Crystal & Symmetry & Method & Volume per atom [A^3/atom] \\
\hline
Nb$_{2}$Co$_{21}$B$_{6}$ & Fm$\bar{3}$m, #225 & r2SCAN meta-GGA & 9.8 \\
Ho$_{5}$GaS$_{4}$ & I4/m, #87 & r2SCAN meta-GGA & 21.5 \\